Simulation summary

Within ωB97M-V//ωB97X-D3(BJ), gas-phase abstraction from SiH(CH3)3 by CH3 to form SiH(CH2)(CH3)2 and CH4 is found to have a Eckart tunneling factor at the highest transition state (100 °C) of 13, a Eckart tunneling factor at the highest transition state (200 °C) of 4.3, a Eckart tunneling factor at the highest transition state (300 °C) of 2.6 and a Eckart tunneling factor at the highest transition state (400 °C) of 2.

the gas-phase protolysis B(CH3)3 + CH3OH → B(CH3)2(OCH3) + CH4 was studied in ωB97M-V//ωB97X-D3(BJ), where its Eckart tunneling factor at the highest transition state (100 °C) equals 4.4, its Eckart tunneling factor at the highest transition state (200 °C) equals 2.3, its Eckart tunneling factor at the highest transition state (300 °C) equals 1.7 and its Eckart tunneling factor at the highest transition state (400 °C) equals 1.5.

the homogeneous gas-phase protolytic reaction between Ga(CH3)2I and HI producing Ga(CH3)I2 and CH4 was studied in ωB97M-V//ωB97X-D3(BJ), where its Eckart tunneling factor at the highest transition state (100 °C) equals 1.9, its Eckart tunneling factor at the highest transition state (200 °C) equals 1.5, its Eckart tunneling factor at the highest transition state (300 °C) equals 1.3 and its Eckart tunneling factor at the highest transition state (400 °C) equals 1.2.

Within ωB97M-V//ωB97X-D3(BJ), the gas-phase oxidative addition Ir(MeCp) + H2S → IrH(MeCp)(SH) is found to have a Eckart tunneling factor at the highest transition state (100 °C, triplet path) of 1, a Eckart tunneling factor at the highest transition state (200 °C, triplet path) of 1, a Eckart tunneling factor at the highest transition state (300 °C, triplet path) of 1 and a Eckart tunneling factor at the highest transition state (400 °C, triplet path) of 1.